Relaxed structures from a DFT study of Na on Al's site in GaAlSb2 (P-4m2)

They can include metastable forms and reference structures, such as a clean host or a free molecule. Learned potentials proposed many of the starting structures, and made any amorphous part.

A periodic cell (Al11Ga12NaSb24), relaxed in DD-RSH-CAM:
48
Lattice="-4.3383 -8.6766 -6.1288 4.3383 -8.6766 6.1288 -8.6766 4.3383 6.1288" pbc="T T T"
Al -6.479 -6.545 -3.194
Na -2.062 -6.076 -2.715
Sb -2.161 -13.033 -1.552
Sb -6.506 -8.657 -1.552
Sb -6.506 -4.395 -1.61
Sb -2.162 -8.713 -1.5
Sb -2.177 -3.759 -1.078
Ga -0.02 -13.128 -0.001
Ga -4.326 -8.713 -0.025
Ga -0.024 -8.742 -0.002
Ga -8.638 -4.336 -0.049
Ga -4.461 -4.305 0.075
Sb -4.354 -10.876 1.534
Sb -0.014 -10.921 1.517
Sb -8.653 -6.52 1.495
Sb -4.339 -6.535 1.53
Sb 0.021 -6.531 1.511
Sb -8.703 -2.224 1.498
Sb 0.093 -15.228 1.592
Sb -4.342 -2.104 1.602
Sb 0.067 -2.078 1.597
Al -2.171 -10.863 3.041
Al -2.149 -6.497 3.023
Al -6.573 -2.192 3.01
Al -6.524 -10.874 3.052
Al -10.772 -6.481 3.078
Al -6.513 -6.54 3.061
Al -2.134 -2.157 3.064
Sb -2.161 -8.672 4.534
Sb -6.504 -13.049 4.576
Sb -6.516 -8.716 4.59
Sb 2.177 -8.694 4.599
Sb -6.54 -4.354 4.571
Sb -2.176 -4.345 4.568
Sb -6.522 -0.014 4.562
Ga -8.662 -12.972 6.118
Ga -4.307 -8.782 6.081
Ga -0.019 -8.685 6.097
Ga -4.361 -4.369 6.085
Ga -0.002 -4.342 6.093
Ga -4.345 -0.014 6.09
Ga -8.573 0.06 6.221
Sb -4.331 -6.566 7.592
Sb -0.035 -6.513 7.636
Sb -4.34 -2.196 7.623
Al -6.501 -6.505 9.1
Al -2.199 -6.522 9.16
Al -6.493 -2.175 9.163

A periodic cell (Al11Ga12NaSb24, charge -1, net moment 1 μB), relaxed in DD-RSH-CAM:
48
Lattice="-4.3383 -8.6766 -6.1288 4.3383 -8.6766 6.1288 -8.6766 4.3383 6.1288" pbc="T T T"
Al -6.511 -6.527 -3.167
Na -2.173 -6.364 -2.909
Sb -2.208 -13.008 -1.58
Sb -6.49 -4.376 -1.592
Sb -6.505 -8.646 -1.538
Sb -2.184 -8.767 -1.413
Sb -2.167 -4.05 -1.284
Ga -0.066 -13.078 -0.034
Ga -4.354 -8.722 0.039
Ga -0.012 -8.732 0.024
Ga -8.628 -4.309 -0.036
Ga -4.397 -4.292 0.058
Ga 0.048 -4.263 0.069
Sb -0.04 -15.211 1.475
Sb -0.016 -10.916 1.523
Sb -8.669 -6.487 1.513
Sb -4.347 -6.511 1.536
Sb 0.008 -6.506 1.5
Sb -8.642 -2.174 1.474
Sb -4.384 -10.884 1.574
Sb -4.328 -2.116 1.586
Sb 0.035 -2.087 1.576
Al -2.153 -6.48 3.029
Al -6.54 -2.15 3.019
Al -6.55 -10.865 3.091
Al -2.176 -10.855 3.053
Al -10.814 -6.461 3.081
Al -6.516 -6.516 3.069
Al -2.141 -2.145 3.08
Sb -2.163 -8.654 4.533
Sb 2.139 -8.681 4.542
Sb -6.521 -13.037 4.604
Sb -6.528 -8.684 4.597
Sb -6.542 -4.325 4.571
Sb -2.189 -4.33 4.584
Sb -6.528 0.013 4.579
Ga -4.307 -8.727 6.088
Ga -0.018 -8.679 6.102
Ga 4.284 -8.655 6.086
Ga -4.376 -4.343 6.108
Ga -0.019 -4.34 6.119
Ga -4.349 0.018 6.107
Sb -4.364 -6.534 7.617
Sb -0.055 -6.515 7.646
Sb -4.35 -2.166 7.638
Al -6.528 -6.516 9.151
Al -2.218 -6.499 9.174
Al -6.522 -2.159 9.164

A periodic cell (Al11Ga12NaSb24, charge -2), relaxed in DD-RSH-CAM:
48
Lattice="-4.3383 -8.6766 -6.1288 4.3383 -8.6766 6.1288 -8.6766 4.3383 6.1288" pbc="T T T"
Al -6.51 -6.526 -3.148
Al -2.14 -10.821 -3.002
Sb -2.207 -13.028 -1.586
Sb -6.459 -4.382 -1.576
Sb -6.488 -8.648 -1.522
Sb -2.167 -8.774 -1.425
Sb -2.142 -4.251 -1.433
Ga -0.069 -13.054 -0.026
Ga -4.318 -8.726 0.044
Ga -0.02 -8.739 0.039
Ga -8.678 -8.649 -0.007
Ga -8.604 -4.314 -0.028
Ga -4.307 -4.278 0.023
Ga -0.011 -4.238 0.051
Sb -0.085 -15.204 1.438
Sb -8.563 -2.162 1.444
Sb 0.014 -10.907 1.55
Sb -8.666 -6.484 1.537
Sb -4.331 -6.498 1.521
Sb 0.021 -6.489 1.482
Sb -4.379 -10.882 1.584
Sb -4.306 -2.133 1.584
Sb 0.052 -2.096 1.583
Al -2.135 -6.481 3.021
Al 2.152 -6.511 3.042
Al -6.502 -2.142 3.041
Al -6.539 -10.871 3.11
Al -2.165 -10.865 3.063
Al 2.147 -10.883 3.115
Al -6.491 -6.512 3.069
Na -10.837 -2.181 3.071
Al -2.125 -2.139 3.086
Sb 2.132 -8.679 4.534
Sb -2.147 -8.648 4.532
Sb -6.518 -13.039 4.626
Sb -6.518 -8.677 4.606
Sb -6.533 -4.326 4.585
Sb -2.178 -4.333 4.588
Sb -6.532 0.011 4.606
Ga -4.288 -8.697 6.096
Ga -0.007 -8.677 6.121
Ga 4.266 -8.662 6.097
Ga -4.364 -4.349 6.125
Ga -0.008 -4.346 6.133
Sb -4.34 -2.164 7.649
Sb -4.38 -6.527 7.653
Sb -0.058 -6.516 7.665
Al -2.22 -6.503 9.196

A periodic cell (Al11Ga12NaSb24, net moment 2 μB), relaxed in DD-RSH-CAM:
48
Lattice="-4.3383 -8.6766 -6.1288 4.3383 -8.6766 6.1288 -8.6766 4.3383 6.1288" pbc="T T T"
Al -6.497 -6.546 -3.178
Na -2.065 -6.068 -2.752
Sb -6.504 -8.679 -1.575
Sb -6.518 -4.39 -1.615
Sb -2.162 -12.985 -1.541
Sb -2.158 -8.72 -1.523
Sb -2.188 -3.75 -1.103
Ga -0.004 -17.321 0.006
Ga -0.019 -13.108 0.015
Ga -4.334 -8.727 -0.035
Ga -8.653 -4.355 -0.042
Ga -4.468 -4.363 0.058
Sb -4.353 -10.884 1.53
Sb -0.013 -10.909 1.524
Sb -4.336 -6.565 1.526
Sb -8.648 -6.543 1.483
Sb 0.018 -6.54 1.514
Sb -8.643 -2.239 1.492
Sb 0.062 -15.229 1.583
Sb -4.315 -2.155 1.551
Sb 0.061 -2.122 1.569
Al -2.152 -6.506 3.037
Al -6.526 -2.187 3.014
Al -6.524 -10.866 3.059
Al -2.176 -10.847 3.051
Al -10.777 -6.475 3.056
Al -6.51 -6.543 3.055
Al -2.131 -2.183 3.056
Sb -6.516 -13.037 4.588
Sb -6.523 -8.709 4.598
Sb -2.168 -8.675 4.564
Sb 2.176 -8.601 4.587
Sb -6.514 -4.358 4.563
Sb -2.173 -4.354 4.579
Sb -6.514 -0.023 4.559
Ga -4.33 -8.755 6.11
Ga -0.006 -8.686 6.105
Ga -8.684 -4.39 6.109
Ga -4.354 -4.376 6.104
Ga -0.003 -4.358 6.108
Ga -4.333 -0.035 6.083
Ga -8.582 0.023 6.206
Sb -4.344 -6.562 7.627
Sb -0.044 -6.527 7.644
Sb -4.338 -2.197 7.628
Al -6.515 -6.397 9.137
Al -2.202 -6.512 9.183
Al -6.494 -2.112 9.167

A periodic cell (Al11Ga12NaSb24), relaxed in DD-RSH-CAM:
48
Lattice="-4.3383 -8.6766 -6.1288 4.3383 -8.6766 6.1288 -8.6766 4.3383 6.1288" pbc="T T T"
Al -6.487 -6.544 -3.189
Na -2.099 -6.117 -2.738
Sb -2.166 -13.026 -1.555
Sb -6.498 -8.666 -1.561
Sb -6.51 -4.388 -1.611
Sb -2.163 -8.733 -1.486
Sb -2.176 -3.79 -1.102
Ga -0.028 -13.115 -0.002
Ga -4.329 -8.718 -0.02
Ga -0.015 -8.74 -0.008
Ga -8.635 -4.326 -0.039
Ga -4.458 -4.317 0.067
Sb -4.361 -10.877 1.544
Sb -0.015 -10.912 1.519
Sb -8.641 -6.518 1.497
Sb -4.338 -6.538 1.535
Sb 0.016 -6.53 1.508
Sb -8.693 -2.22 1.52
Sb 0.069 -15.225 1.576
Sb -4.336 -2.106 1.593
Sb 0.071 -2.083 1.582
Al -2.172 -10.857 3.041
Al -2.148 -6.505 3.027
Al -6.552 -2.191 3.012
Al -6.525 -10.868 3.064
Al -10.77 -6.481 3.06
Al -6.507 -6.541 3.071
Al -2.125 -2.166 3.054
Sb -2.171 -8.675 4.543
Sb -6.504 -13.044 4.585
Sb -6.516 -8.712 4.604
Sb 2.169 -8.678 4.585
Sb -6.526 -4.352 4.575
Sb -2.172 -4.347 4.563
Sb -6.51 -0.01 4.562
Ga -8.675 -12.971 6.107
Ga -4.311 -8.777 6.103
Ga -0.021 -8.683 6.093
Ga -4.351 -4.365 6.094
Ga -0.004 -4.341 6.096
Ga -4.333 -0.012 6.089
Ga -8.574 0.047 6.203
Sb -4.334 -6.555 7.607
Sb -0.037 -6.513 7.636
Sb -4.335 -2.187 7.629
Al -6.509 -6.497 9.108
Al -2.197 -6.515 9.167
Al -6.495 -2.162 9.154

A periodic cell (Al11Ga12NaSb24), relaxed in HSE06:
48
Lattice="-4.3383 -8.6766 -6.1288 4.3383 -8.6766 6.1288 -8.6766 4.3383 6.1288" pbc="T T T"
Al -6.491 -6.539 -3.175
Na -2.102 -6.166 -2.781
Sb -2.173 -13.034 -1.552
Sb -6.508 -4.382 -1.593
Sb -6.503 -8.661 -1.542
Sb -2.161 -8.758 -1.447
Sb -2.173 -3.817 -1.114
Ga -0.028 -13.107 -0.02
Ga -4.333 -8.712 -0.006
Ga -0.005 -8.736 0.003
Ga -8.64 -4.328 -0.036
Ga -4.45 -4.302 0.072
Sb 0.03 -15.217 1.535
Sb -4.357 -10.878 1.537
Sb -0.011 -10.916 1.51
Sb -8.655 -6.513 1.496
Sb -4.334 -6.526 1.529
Sb 0.015 -6.523 1.504
Sb -8.654 -2.202 1.477
Sb -4.334 -2.104 1.589
Sb 0.063 -2.082 1.582
Al -2.168 -10.86 3.042
Al -2.146 -6.495 3.031
Al -6.551 -2.184 3.02
Al -6.522 -10.874 3.063
Al -10.783 -6.486 3.07
Al -6.51 -6.537 3.062
Al -2.132 -2.155 3.066
Sb -2.154 -8.67 4.542
Sb -6.505 -13.047 4.593
Sb -6.513 -8.709 4.596
Sb 2.173 -8.696 4.599
Sb -6.525 -4.354 4.577
Sb -2.171 -4.339 4.576
Sb -6.511 -0.001 4.577
Ga -8.67 -12.981 6.109
Ga -4.303 -8.763 6.079
Ga -0.014 -8.68 6.102
Ga -4.354 -4.362 6.093
Ga -0.003 -4.343 6.103
Ga -4.338 -0.008 6.103
Ga -8.578 0.059 6.211
Sb -4.335 -6.555 7.595
Sb -0.037 -6.513 7.637
Sb -4.334 -2.192 7.625
Al -6.506 -6.509 9.102
Al -2.201 -6.515 9.166
Al -6.496 -2.176 9.156

A periodic cell (Al11Ga12NaSb24, charge -1, atomic moments summing to 0.5 μB), relaxed in HSE06:
48
Lattice="-4.3383 -8.6766 -6.1288 4.3383 -8.6766 6.1288 -8.6766 4.3383 6.1288" pbc="T T T"
Al -6.513 -6.525 -3.16
Na -2.171 -6.37 -2.922
Sb -2.208 -13.01 -1.573
Sb -6.494 -4.37 -1.582
Sb -6.507 -8.65 -1.532
Sb -2.184 -8.773 -1.399
Sb -2.168 -4.046 -1.277
Ga -0.064 -13.072 -0.036
Ga -4.355 -8.72 0.04
Ga -0.011 -8.728 0.025
Ga -8.633 -4.313 -0.035
Ga -4.397 -4.296 0.057
Ga 0.047 -4.269 0.066
Sb -0.057 -15.206 1.459
Sb -0.014 -10.91 1.517
Sb -8.673 -6.488 1.511
Sb -4.348 -6.511 1.534
Sb 0.006 -6.505 1.5
Sb -8.625 -2.173 1.456
Sb -4.382 -10.881 1.564
Sb -4.33 -2.118 1.572
Sb 0.031 -2.094 1.566
Al -2.155 -6.483 3.034
Al -6.535 -2.151 3.021
Al -6.548 -10.864 3.086
Al -2.176 -10.855 3.051
Al -10.82 -6.462 3.082
Al -6.518 -6.516 3.069
Al -2.146 -2.147 3.079
Sb -2.162 -8.658 4.54
Sb -6.522 -13.035 4.604
Sb -6.526 -8.685 4.598
Sb 2.142 -8.682 4.555
Sb -6.539 -4.327 4.579
Sb -2.187 -4.33 4.59
Sb -6.525 0.013 4.587
Ga -4.307 -8.723 6.087
Ga -0.018 -8.676 6.104
Ga 4.288 -8.656 6.089
Ga -4.373 -4.342 6.109
Ga -0.018 -4.339 6.12
Ga -4.347 0.017 6.112
Sb -4.362 -6.532 7.612
Sb -0.051 -6.513 7.641
Sb -4.353 -2.167 7.635
Al -6.527 -6.513 9.151
Al -2.215 -6.5 9.174
Al -6.523 -2.162 9.167

A periodic cell (Al11Ga12NaSb24, charge -2), relaxed in HSE06:
48
Lattice="-4.3383 -8.6766 -6.1288 4.3383 -8.6766 6.1288 -8.6766 4.3383 6.1288" pbc="T T T"
Al -6.51 -6.523 -3.143
Al -2.145 -10.822 -3.004
Sb -2.205 -13.028 -1.578
Sb -6.461 -4.377 -1.567
Sb -6.489 -8.651 -1.516
Sb -2.166 -8.784 -1.413
Sb -2.144 -4.241 -1.424
Ga -0.068 -13.053 -0.024
Ga -8.677 -8.652 -0.005
Ga -4.317 -8.725 0.044
Ga -0.019 -8.735 0.039
Ga -8.608 -4.315 -0.029
Ga -4.306 -4.281 0.023
Ga -0.012 -4.244 0.049
Sb -0.094 -15.203 1.428
Sb -8.555 -2.164 1.432
Sb 0.015 -10.903 1.543
Sb -8.667 -6.486 1.53
Sb -4.33 -6.499 1.52
Sb 0.02 -6.489 1.484
Sb -4.376 -10.881 1.574
Sb -4.308 -2.133 1.572
Sb 0.047 -2.102 1.574
Al -2.137 -6.484 3.026
Al 2.151 -6.511 3.046
Al -6.5 -2.142 3.039
Al -6.537 -10.871 3.105
Al -2.164 -10.865 3.062
Al 2.149 -10.879 3.113
Al -6.493 -6.511 3.069
Na -10.838 -2.182 3.072
Al -2.129 -2.139 3.084
Sb -2.149 -8.652 4.541
Sb 2.136 -8.678 4.544
Sb -6.519 -13.038 4.626
Sb -6.52 -8.678 4.608
Sb -6.53 -4.326 4.591
Sb -2.178 -4.332 4.594
Sb -6.53 0.012 4.612
Ga -4.291 -8.699 6.096
Ga -0.006 -8.675 6.12
Ga 4.27 -8.661 6.1
Ga -4.362 -4.347 6.126
Ga -0.008 -4.345 6.132
Sb -4.377 -6.526 7.645
Sb -4.343 -2.165 7.646
Sb -0.054 -6.514 7.657
Al -2.216 -6.504 9.194

A periodic cell (Al11Ga12NaSb24, atomic moments summing to 1 μB), relaxed in HSE06:
48
Lattice="-4.3383 -8.6766 -6.1288 4.3383 -8.6766 6.1288 -8.6766 4.3383 6.1288" pbc="T T T"
Al -6.516 -6.54 -3.167
Na -2.083 -6.188 -2.819
Sb -6.511 -8.679 -1.57
Sb -6.512 -4.379 -1.601
Sb -2.171 -12.996 -1.543
Sb -2.15 -8.821 -1.44
Sb -2.178 -3.835 -1.159
Ga -0.014 -17.316 -0.009
Ga -0.029 -13.083 0.004
Ga -4.364 -8.698 -0.012
Ga -8.652 -4.352 -0.038
Ga -4.455 -4.333 0.06
Sb -0.001 -15.216 1.533
Sb -4.357 -10.873 1.519
Sb -0.016 -10.896 1.516
Sb -8.643 -6.535 1.479
Sb -4.336 -6.532 1.525
Sb 0.011 -6.514 1.514
Sb -8.577 -2.227 1.464
Sb 0.056 -2.11 1.548
Sb -4.312 -2.139 1.553
Al -10.787 -6.501 3.032
Al -2.154 -6.508 3.048
Al -6.502 -2.183 3.038
Al -6.521 -10.868 3.067
Al -2.181 -10.848 3.051
Al -6.51 -6.546 3.064
Al -2.125 -2.181 3.056
Sb -6.514 -13.036 4.598
Sb -6.522 -8.709 4.606
Sb -2.165 -8.678 4.57
Sb 2.166 -8.615 4.584
Sb -6.496 -4.362 4.574
Sb -2.17 -4.347 4.582
Sb -6.506 -0.009 4.575
Ga -4.329 -8.736 6.111
Ga -0.006 -8.676 6.111
Ga -8.644 -4.364 6.132
Ga -4.341 -4.371 6.112
Ga -0.005 -4.35 6.11
Ga -4.33 -0.031 6.098
Ga -8.582 0.037 6.203
Sb -4.352 -6.551 7.626
Sb -0.052 -6.516 7.639
Sb -4.331 -2.195 7.627
Al -6.523 -6.409 9.138
Al -2.208 -6.509 9.185
Al -6.494 -2.127 9.166

A periodic cell (Al11Ga12NaSb24), relaxed in DD-RSH-CAM with forces of up to 0.13 eV/Å left:
48
Lattice="-4.3383 -8.6766 -6.1288 4.3383 -8.6766 6.1288 -8.6766 4.3383 6.1288" pbc="T T T"
Al -6.464 -6.544 -3.171
Na -1.934 -6.117 -2.73
Sb -6.525 -4.386 -1.598
Sb -2.164 -13.039 -1.543
Sb -6.502 -8.673 -1.548
Sb -2.168 -8.775 -1.437
Sb -2.195 -3.806 -1.095
Ga -8.715 -4.325 -0.09
Ga -0.002 -17.336 0.005
Ga -0.016 -13.158 0.001
Ga -4.346 -8.787 0.002
Ga -4.484 -4.283 0.099
Sb -8.602 -2.192 1.433
Sb 0.01 -10.917 1.509
Sb -8.663 -6.492 1.497
Sb -4.34 -6.543 1.517
Sb 0.024 -6.533 1.541
Sb 0.084 -15.24 1.595
Sb -4.352 -10.908 1.578
Sb -4.32 -2.08 1.582
Sb 0.07 -2.11 1.599
Al -2.145 -10.87 3.043
Al -6.511 -6.539 3.042
Al -2.163 -6.491 3.022
Al -6.535 -2.158 2.996
Al -6.534 -10.866 3.059
Al -10.776 -6.489 3.078
Al -2.127 -2.157 3.063
Sb -2.199 -8.665 4.514
Sb -6.548 -4.34 4.526
Sb -6.553 -13.05 4.553
Sb -6.522 -8.702 4.584
Sb 2.173 -8.679 4.595
Sb -2.167 -4.34 4.568
Sb -6.522 -0.001 4.58
Ga -0.057 -8.676 6.039
Ga -4.395 -4.345 6.036
Ga -4.331 -8.709 6.108
Ga -8.675 -4.366 6.123
Ga 0.003 -4.348 6.123
Ga -4.334 0.004 6.117
Ga -8.598 0.021 6.23
Sb -4.343 -6.513 7.611
Sb -0.02 -6.536 7.639
Sb -4.338 -2.19 7.618
Al -6.505 -6.499 9.127
Al -2.19 -6.528 9.152
Al -6.477 -2.171 9.166

A periodic cell (Al11Ga12NaSb24, charge -1, atomic moments summing to 0.7 μB), relaxed in DD-RSH-CAM:
48
Lattice="-4.3383 -8.6766 -6.1288 4.3383 -8.6766 6.1288 -8.6766 4.3383 6.1288" pbc="T T T"
Al -6.524 -6.532 -3.157
Na -2.239 -6.359 -2.85
Sb -2.218 -13.016 -1.597
Sb -6.501 -4.376 -1.576
Sb -6.507 -8.67 -1.543
Sb -2.175 -8.8 -1.411
Sb -2.115 -3.972 -1.256
Ga -0.071 -13.032 -0.086
Ga -0.019 -17.334 0.006
Ga -4.343 -8.798 0.017
Ga -8.679 -8.662 0.001
Ga -0.003 -8.703 0.002
Ga -4.358 -4.325 0.016
Ga -8.653 -4.222 -0.007
Ga 0.078 -4.32 0.113
Sb -0.087 -15.16 1.448
Sb -0.002 -10.889 1.516
Sb -8.674 -6.462 1.506
Sb -4.341 -6.543 1.503
Sb 0.011 -6.534 1.543
Sb -8.643 -2.118 1.52
Sb -4.326 -2.132 1.546
Sb -4.381 -10.912 1.593
Sb 0.044 -2.109 1.591
Al -6.513 -6.522 3.037
Al -2.177 -6.495 3.033
Al -6.516 -2.139 3.011
Al -6.553 -10.873 3.092
Al -2.162 -10.877 3.052
Al -10.808 -6.474 3.09
Al -2.155 -2.156 3.064
Sb -2.209 -8.67 4.518
Sb -6.55 -4.329 4.532
Sb -6.522 -13.031 4.611
Sb -6.52 -8.678 4.578
Sb 2.159 -8.68 4.572
Sb -2.182 -4.337 4.573
Sb -6.516 0.006 4.595
Ga -0.061 -8.684 6.044
Ga -4.4 -4.337 6.049
Ga -4.33 -8.69 6.124
Ga -0.007 -4.347 6.129
Sb -4.355 -6.492 7.628
Sb -0.065 -6.541 7.642
Sb -4.351 -2.18 7.636
Al -6.522 -6.482 9.142
Al -2.209 -6.502 9.192
Al -6.503 -2.179 9.185

A periodic cell (Al11Ga12NaSb24, charge -2), relaxed in DD-RSH-CAM with forces of up to 0.11 eV/Å left:
48
Lattice="-4.3383 -8.6766 -6.1288 4.3383 -8.6766 6.1288 -8.6766 4.3383 6.1288" pbc="T T T"
Na -2.173 -6.581 -3.061
Al -6.515 -6.532 -3.141
Al -2.146 -10.833 -3.001
Sb -2.218 -13.043 -1.607
Sb -6.488 -4.379 -1.574
Sb -6.465 -8.653 -1.501
Sb -2.158 -8.824 -1.395
Sb -2.159 -4.256 -1.433
Ga -0.078 -13.02 -0.077
Ga -8.671 -8.667 0.007
Ga 0.002 -8.688 0.013
Ga -4.331 -4.313 0.011
Ga -8.642 -4.241 -0.012
Ga -0.002 -4.194 0.003
Ga -4.275 -8.7 0.092
Sb -0.12 -15.16 1.414
Sb 0.019 -10.876 1.531
Sb -8.679 -6.468 1.53
Sb 0.025 -6.453 1.477
Sb -8.532 -2.133 1.473
Sb -4.371 -10.886 1.591
Sb -4.329 -6.487 1.558
Sb -4.301 -2.134 1.559
Sb 0.049 -2.094 1.597
Al -2.121 -6.478 3.025
Al 2.152 -6.535 3.04
Al -6.462 -2.143 3.042
Al -6.54 -10.873 3.097
Al -2.153 -10.875 3.054
Al 2.119 -10.886 3.134
Al -6.513 -6.509 3.065
Al -2.139 -2.131 3.089
Sb -2.193 -8.654 4.516
Sb 2.144 -8.685 4.55
Sb -6.524 -13.03 4.62
Sb -6.521 -8.678 4.589
Sb -6.504 -4.334 4.583
Sb -2.172 -4.337 4.588
Sb -6.505 0.015 4.599
Ga -4.323 -8.687 6.123
Ga -0.053 -8.681 6.059
Ga 4.301 -8.653 6.132
Ga -4.345 -4.436 6.138
Ga -0.003 -4.343 6.13
Sb -0.054 -6.529 7.648
Sb -4.341 -2.202 7.646
Sb -4.379 -6.551 7.708
Al -2.187 -6.504 9.2

A periodic cell (Al11Ga12NaSb24, atomic moments summing to 1.3 μB), relaxed in DD-RSH-CAM:
48
Lattice="-4.3383 -8.6766 -6.1288 4.3383 -8.6766 6.1288 -8.6766 4.3383 6.1288" pbc="T T T"
Al -6.464 -6.55 -3.168
Sb -6.506 -8.678 -1.556
Sb -6.519 -4.379 -1.601
Sb -2.163 -13.025 -1.543
Sb -2.154 -8.783 -1.45
Sb -2.192 -3.831 -1.127
Ga -8.732 -4.361 -0.105
Ga -0.011 -17.337 0.01
Ga -0.013 -13.147 0.008
Ga -4.348 -8.785 0
Ga 0.002 -8.703 0.003
Ga -4.482 -4.289 0.099
Ga 0.075 -4.317 0.112
Sb -8.472 -2.209 1.373
Sb 0.005 -10.916 1.514
Sb -8.671 -6.504 1.5
Sb -4.344 -6.549 1.504
Sb 0.016 -6.536 1.541
Sb 0.087 -15.234 1.574
Sb -4.357 -10.908 1.561
Sb -4.327 -2.1 1.567
Sb 0.063 -2.122 1.594
Al -2.16 -10.866 3.04
Al -6.508 -6.541 3.034
Al -2.176 -6.489 3.027
Al -6.54 -10.859 3.052
Al -10.786 -6.5 3.092
Al -6.491 -2.158 3.075
Al -2.131 -2.167 3.068
Na -10.592 -1.797 3.38
Sb -6.566 -13.039 4.543
Sb -2.205 -8.674 4.522
Sb -6.543 -4.361 4.543
Sb -6.526 -8.699 4.579
Sb 2.167 -8.643 4.584
Sb -2.174 -4.344 4.572
Sb -6.525 0.01 4.592
Ga -0.059 -8.672 6.042
Ga -4.393 -4.345 6.048
Ga -4.346 -8.675 6.112
Ga 0.001 -4.354 6.119
Ga -4.335 -0.001 6.119
Sb -4.356 -6.507 7.632
Sb -0.019 -6.537 7.635
Sb -4.351 -2.188 7.621
Al -2.186 -6.523 9.154
Al -6.522 -6.443 9.156
Al -6.492 -2.15 9.182

A periodic cell (Al11Ga12NaSb24, charge -2), relaxed in r2SCAN+rVV10 with forces of up to 0.12 eV/Å left:
48
Lattice="-4.3383 -8.6766 -6.1288 4.3383 -8.6766 6.1288 -8.6766 4.3383 6.1288" pbc="T T T"
Al -6.51 -6.532 -3.15
Na -2.168 -6.569 -3.061
Al -2.147 -10.821 -3.005
Sb -2.208 -13.036 -1.597
Sb -6.453 -4.385 -1.572
Sb -6.475 -8.652 -1.515
Sb -2.165 -8.792 -1.396
Sb -2.144 -4.289 -1.436
Ga -0.085 -13.032 -0.037
Ga -0.007 -8.718 0.038
Ga -8.669 -8.648 -0.007
Ga -8.607 -4.307 -0.03
Ga -4.306 -4.28 0.022
Ga -0.017 -4.22 0.046
Ga -4.313 -8.728 0.061
Sb -0.082 -15.169 1.431
Sb -8.565 -2.163 1.444
Sb 0.017 -10.893 1.535
Sb -8.671 -6.485 1.532
Sb -4.33 -6.494 1.508
Sb 0.025 -6.481 1.465
Sb -4.385 -10.894 1.581
Sb -4.3 -2.13 1.575
Sb 0.054 -2.071 1.568
Al -2.127 -6.475 3.012
Al -6.486 -2.139 3.04
Al -6.543 -10.874 3.116
Al -2.16 -10.867 3.057
Al 2.134 -10.907 3.117
Al -6.496 -6.514 3.066
Al -2.122 -2.14 3.084
Sb 2.123 -8.694 4.528
Sb -2.147 -8.643 4.538
Sb -6.53 -8.676 4.624
Sb -6.524 -4.327 4.592
Sb -2.176 -4.337 4.601
Sb -6.533 0.015 4.622
Sb -6.529 -13.035 4.655
Ga -4.297 -8.697 6.106
Ga -0.012 -8.677 6.112
Ga 4.25 -8.633 6.112
Ga -4.358 -4.358 6.135
Ga -0.001 -4.347 6.129
Sb -4.335 -2.156 7.641
Sb -4.381 -6.532 7.655
Sb -0.06 -6.514 7.651
Al -2.206 -6.5 9.202
Al -6.522 -2.189 9.163
